GGA-PBEsol run on AgCu4 [C2/m], (001) surface, 4.1 Å film finished: surface energy = 1.87 J/m²
PET-MAD-S 1.6 (machine-learned potential) run on (001)-oriented ThPo2Br2 surface [C2/m], thickness t = 13.5 Å finished: surface energy = 0.07 J/m²
rVV10 run on RhNi3 [Pm-3m], (111) surface, 8.2 Å film finished: surface energy = 2.08 J/m²
MACE-MPA-0 (machine-learned potential) run on CoNiCuAl3 intermetallic [P4mm], (110) face, thickness t = 4.1 Å finished: surface energy = 1.59 J/m²
EAM (force field) run on MoPtPd intermetallic [Imm2], (010) face, thickness t = 9.8 Å finished: surface energy = 1.93 J/m²
mBEEF run on strontium copper germanide SrCuGe [P2_13], (001) face, thickness t = 12.9 Å (remark: doubtful: it includes the strain energy of another functional's geometry) finished: surface energy = 0.79 J/m²
r²SCAN+rVV10 run on potassium nickel selenide K2Ni3Se4 [Fddd], (010) face, thickness t = 10.4 Å (remark: doubtful: it includes the strain energy of another functional's geometry) finished: surface energy = 0.93 J/m²
HSE06 run on lanthanum nickel germanide La3Ni2Ge2 [Immm], (100) face, thickness t = 10.6 Å (remark: doubtful: it includes the strain energy of another functional's geometry) finished: surface energy = 1.11 J/m²
MACE-MPA-0 (machine-learned potential) run on Ta2Nb5Co6 intermetallic [R-3m], (10-11) face, thickness t = 8.4 Å finished: surface energy = 2.53 J/m²
vdW-DF3-opt2 run on indium zirconium telluride In2ZrTe3 [C2/m], (010) face, thickness t = 6.4 Å finished: surface energy = 0.67 J/m²
HSE06 run on (11-20)-oriented ordered Ga0.75Al0.25N surface [R3m], thickness t = 6.3 Å finished: surface energy = 2.03 J/m²
HSE06 run on MgGa2Al2 intermetallic [I4/mmm], (100) face, thickness t = 8.2 Å (remark: doubtful: it includes the strain energy of another functional's geometry) finished: surface energy = 0.81 J/m²
r²SCAN run on FrLuS2 [P63/mmc], (11-20) surface, 4.0 Å film finished: surface energy = 0.34 J/m²
r²SCAN run on V7Si [I4/mmm], (100) surface, 10.5 Å film finished: surface energy = 2.62 J/m²
PET-OMAD-S (machine-learned potential) run on Hf6ZrTi2 intermetallic [P6/mmm], (10-10) face, thickness t = 16.8 Å finished: surface energy = 2.02 J/m²
r²SCAN run on TiNiCuAl [F-43m], (110) surface, 8.3 Å film finished: surface energy = 2.03 J/m²
r²SCAN run on yttrium silver sulfide YAgS2 [P-42_1m], (001) face, thickness t = 8.2 Å finished: surface energy = 0.60 J/m²
HSE06 run on (11-20)-oriented GaBiTeO6 surface [P312], thickness t = 5.2 Å finished: surface energy = 1.00 J/m²
GGA-PBEsol run on Sr3Au2In7 intermetallic [C2/m], (100) face, thickness t = 5.0 Å finished: surface energy = 0.66 J/m²
GGA-PBEsol run on titanium oxide Ti6O [Cmmm], (010) face, thickness t = 4.1 Å finished: surface energy = 2.62 J/m²
GGA-PBEsol run on CaAg3In [I4mm], (100) surface, 4.1 Å film finished: surface energy = 0.83 J/m²
GGA-PBEsol run on Sc6IrCo5 intermetallic [Cmmm], (010) face, thickness t = 19.7 Å finished: surface energy = 1.96 J/m²
HSE06 run on yttrium iridium silicide Y2IrSi2 [C2/m], (010) face, thickness t = 6.3 Å (remark: doubtful: it includes the strain energy of another functional's geometry) finished: surface energy = 1.85 J/m²
r²SCAN+rVV10+SOC run on hafnium titanium nitride Hf2Ti2N3 [C2/m], (001) face, thickness t = 10.1 Å finished: surface energy = 2.44 J/m²